First-principles data

r2SCAN+rVV10//rev-vdW-DF2 gives the step MoF$_{6}$* + Al* → MoF$_{5}$* + AlF* on Mo(110) with a preadsorbed Al coverage of 14.3 nm⁻² (1.12 nm² cell) (remark: the same calculation in rev-vdW-DF2 missed its lab check on clean surfaces' barriers; an adsorbed state may be short-lived; the path may rise further; only an estimate, as no saddle converged) an activation barrier from the separately adsorbed reactants of 0.46 eV.
HSE06 on r2SCAN+rVV10 geometries gives Y-doped wurtzite ZnO with Y on 4.17% of cation sites and charge-compensating vacancies on 2.08% of cation sites (stress-free, one quasi-random Zn45Y2O48 cell, lowest unconstrained path found for polarization reversal in 48 formula units) a calculated band gap (at the transition state) of 2.68 eV.
B3LYP-D4/C-PCM with no outer waters gives the [TeO$_{3}$]²⁻ anion in water (trigonal pyramidal, singlet) a bond length from Te to oxo of 1.904 Å.
HSE06 + transition-state theory with a kT/h prefactor gives a regular Zr-O bond near the interface of orthorhombic Hf0.5Zr0.5O2(100) on amorphous SiO2 (0.6 Å into the orthorhombic Hf0.5Zr0.5O2 from interface 1, total charge 0, reaction: Zr-O + H2 → Zr-H + H-O) (remark: one path at one site in one model; not checked against measurements) a log10 of the zero-point-corrected forward rate per second (at 125 °C) of -7.5, a log10 of the zero-point-corrected forward rate per second (at 400 °C) of 1.0, a log10 of the zero-point-corrected reverse rate per second (at 125 °C) of 3.1 and a log10 of the zero-point-corrected reverse rate per second (at 400 °C) of 7.3.
r²SCAN gives a nearest-neighbor Si$_\text{Zn}$–Li$_\text{Zn}$ pair in wurtzite ZnO (space group P6$_{3}$mc, No. 186) (charge +1, Cs symmetry, local vibrational mode: the 2nd highest of 8 found about its light atoms, mainly a stretch of O-Si) (remark: further local modes may be missing) a share of the mode's kinetic energy (on the defect's Si) of 0.44, a share of the mode's kinetic energy (on an O 1.66 Å from the defect's Si) of 0.36, a share of the mode's kinetic energy (on an O 1.67 Å from the defect's Si, the higher in share of 2 such) of 0.09, a share of the mode's kinetic energy (on an O 1.67 Å from the defect's Si, the lower in share of 2 such) of 0.05, a share of the mode's kinetic energy (on an O 1.64 Å from the defect's Si) of 0.02 and an angle of the motion from the c axis (for the defect's Si) of 82 degrees.
optB88-vdW//rev-vdW-DF2 predicts that the reaction Ru(dmpd)2* + O* → Ru(CH3C(CH2)CC(CH2)CH3)(dmpd)* + OH* on Ru(10-11) (dmpd: 2,4-dimethylpentadienyl) (remark: this method puts whole depositions too far uphill; close to its periodic image, so may depend on the cell's size) has a reaction energy (each species adsorbed separately) of -2.73 eV.
r2SCAN with semicore states gives an O atom (bonded to 4 In at 2.08 to 2.29 Å) in amorphous ternary oxide containing indium and zinc in a mole ratio of 2 to 1 (defect-free, quenched sample 3) (remark: such values missed their lab check; a learned potential made the glass) a quadrupole coupling C_Q of ¹⁷O of 2.63 MHz.
HISS predicts that a nearest-neighbor Mn$_\text{Ga}$–Ge$_\text{Ga}$ pair in wurtzite GaN (space group P6$_{3}$mc, No. 186) (net spin 3 μB at charge +2 and 4 μB at charge +1) (remark: the pair isn't bound at some charges; such values missed their lab check) has a vertical emission energy if radiative (electron capture at charge +2) of 2.87 eV and a vertical photoionization energy (hole release from charge +2) of 1.19 eV.